First-principles data

* AgMg3Sr4 [P4/mmm]: r2SCAN meta-GGA stiffness coefficient c11 33.7 GPa, stiffness coefficient c12 16.6 GPa, stiffness coefficient c13 18.3 GPa, stiffness coefficient c33 29.4 GPa, stiffness coefficient c44 15.9 GPa, stiffness coefficient c66 17.4 GPa
* Ca4SnS5 [I4]: r2SCAN meta-GGA stiffness coefficient c11 124 GPa, stiffness coefficient c12 32.4 GPa, stiffness coefficient c13 21.1 GPa, stiffness coefficient c33 128 GPa, stiffness coefficient c44 28.7 GPa, stiffness coefficient c66 38.7 GPa
* ordered Ba0.5Ca0.5Sb2 [Pm]: r²SCAN+rVV10 stiffness coefficient c11 53.1 GPa, stiffness coefficient c12 27.9 GPa, stiffness coefficient c13 22.8 GPa, stiffness coefficient c22 76.6 GPa, stiffness coefficient c23 27.6 GPa, stiffness coefficient c33 52.0 GPa
* MnGa2TeS3 [P1]: r2SCAN meta-GGA stiffness coefficient c11 57.0 GPa, stiffness coefficient c12 29.2 GPa, stiffness coefficient c13 34.8 GPa, stiffness coefficient c22 61.1 GPa, stiffness coefficient c23 36.0 GPa, stiffness coefficient c33 61.2 GPa
* GaBi2O5 [C2/c]: r2SCAN meta-GGA stiffness coefficient c46 9.0 GPa
* Pt2PdMg3 [P4/mmm]: r2SCAN meta-GGA stiffness coefficient c11 220 GPa, stiffness coefficient c12 64.8 GPa, stiffness coefficient c13 104 GPa, stiffness coefficient c33 152 GPa, stiffness coefficient c44 79.8 GPa, stiffness coefficient c66 59.5 GPa
* Nb2CuSe4 [P3m1]: r²SCAN+rVV10 stiffness coefficient c11 152 GPa, stiffness coefficient c12 44.4 GPa, stiffness coefficient c13 21.9 GPa, stiffness coefficient c33 91.7 GPa, stiffness coefficient c44 13.6 GPa, stiffness coefficient c14 -0.7 GPa
* C9H15GdO12 [Cc]: r²SCAN+rVV10 stiffness coefficient c11 52.8 GPa, stiffness coefficient c12 28.2 GPa, stiffness coefficient c13 45.4 GPa, stiffness coefficient c22 118 GPa, stiffness coefficient c23 39.1 GPa, stiffness coefficient c33 80.6 GPa
* InZnNi4 [C2/m]: r2SCAN meta-GGA stiffness coefficient c44 101 GPa, stiffness coefficient c55 51.5 GPa, stiffness coefficient c66 91.7 GPa, stiffness coefficient c15 14.8 GPa, stiffness coefficient c25 6.4 GPa, stiffness coefficient c35 -11.9 GPa
* C4H20FO4P [I41/a]: r²SCAN+rVV10 stiffness coefficient c11 26.2 GPa, stiffness coefficient c12 15.8 GPa, stiffness coefficient c13 14.5 GPa, stiffness coefficient c33 28.3 GPa, stiffness coefficient c44 7.7 GPa, stiffness coefficient c66 9.5 GPa
* C4H6Ag2F6O7S2 [P-1]: r²SCAN+rVV10 stiffness coefficient c44 4.3 GPa, stiffness coefficient c55 8.3 GPa, stiffness coefficient c66 9.6 GPa, stiffness coefficient c14 -0.3 GPa, stiffness coefficient c15 -1.5 GPa, stiffness coefficient c16 -0.6 GPa
* SnTi5N [Immm]: r2SCAN meta-GGA stiffness coefficient c44 62.6 GPa, stiffness coefficient c55 109 GPa, stiffness coefficient c66 60.7 GPa
* V6CN3 [R3]: r2SCAN meta-GGA stiffness coefficient c15 0.3 GPa
* InNbF6 [R-3]: r2SCAN meta-GGA stiffness coefficient c11 10.7 GPa, stiffness coefficient c12 3.9 GPa, stiffness coefficient c13 8.4 GPa, stiffness coefficient c33 16.8 GPa, stiffness coefficient c44 4.8 GPa, stiffness coefficient c14 -2.4 GPa
* BiCuNiS3 [P212121]: r2SCAN meta-GGA stiffness coefficient c11 71.4 GPa, stiffness coefficient c12 42.4 GPa, stiffness coefficient c13 54.3 GPa, stiffness coefficient c22 100 GPa, stiffness coefficient c23 47.4 GPa, stiffness coefficient c33 100 GPa
* MgAu2 [I4/mmm]: r2SCAN meta-GGA stiffness coefficient c11 107 GPa, stiffness coefficient c12 102 GPa, stiffness coefficient c13 103 GPa, stiffness coefficient c33 169 GPa, stiffness coefficient c44 45.3 GPa, stiffness coefficient c66 57.1 GPa